Simulation summary

Ag2Ga2Sn intermetallic (P4/mbm, #127) | r2SCAN meta-GGA | ε″ (interband, 3 eV): 7.0 | ε″ (interband, 5 eV): 2.7